Simulation summary

crystal & space group & case & method & result \\
\hline
(10-11) hexagonal Pt$_3$B surface & #182 & - & RPBE & workfunction 5.19 eV \\
trigonal Dy$_3$CdO$_2$(BH$_4$)$_2$Br$_3$F$_2$ & #143 & - & r2SCAN+rVV10 & DOS effective mass of electrons m$_{de}$ 0.87 m₀; density of states effective mass of holes m$_{dh}$ 2.91 m₀; smallest vertical gap to the next band up among states near the conduction band edge 1.88 eV; lightest principal electron mass 0.43 m₀; absolute CBM offset between spin channels 0.00 eV; splitting between the lowest and next conduction bands at the conduction band minimum 1.96 eV \\
monoclinic Na$_3$Sb$_2$Te$_2$O$_{12}$F & #8 & - & r²SCAN & atomic volume 13.2 Å^3/atom \\
orthorhombic Pt$_2$GeSi & #31 & - & r²SCAN & ΔH$_f$ -0.58 eV per atom \\
monoclinic NaCaLa$_4$Pt$_6$As$_6$ & #5 & - & r²SCAN & magnetization M 0.00 Bohr magnetons per atom \\
cubic YAgSn & #216 & - & r²SCAN & mean energy for a set of vacant lattice sites 1.77 eV \\
monoclinic NaCuHgHfO$_4$ & #10 & substitutional Ni impurity at the Cu site & the study of a defect (r2SCAN, against HSE06's band edges) & defect formation energy E$_f$ (E$_F$ at midgap, most favorable chemical potentials) 1.33 eV \\
Sn4V16O47Se & P1 & - & r²SCAN & calculated band gap 1.96 eV \\
trigonal GdCu$_{18}$In$_9$Ga$_8$O$_{36}$ & #156 & - & HSE & calculated band gap 1.94 eV \\
monoclinic CuGe$_2$As$_3$ & #9 & - & r²SCAN & magnetization M 0.00 Bohr magnetons per atom \\
rhombohedral TaVC$_2$ & #166 & - & r²SCAN & magnetization M 0.00 Bohr magnetons per atom \\
Ni11Fe2O14 & P-1 & - & HSE & atomic volume 9.4 Å^3/atom \\
Hf12AgC8S8 & R-3m & - & r²SCAN & magnetization M 0.00 Bohr magnetons per atom \\
(20-1) monoclinic Pt$_4$CuAl surface & #12 & - & r²SCAN & surface formation energy 1.70 J/m^2 \\
Sc2BeB2C & P-6m2 & - & r²SCAN & density ρ 3.63 g/cm^3; decomposition energy (negative if stable) 5 meV per atom; atomisation energy per atom 6.03 eV per atom; total DOS at the Fermi energy 0.32 per eV per atom \\
W4O3TeF16 & P1 & - & r²SCAN & atomic volume 18.0 Å^3/atom \\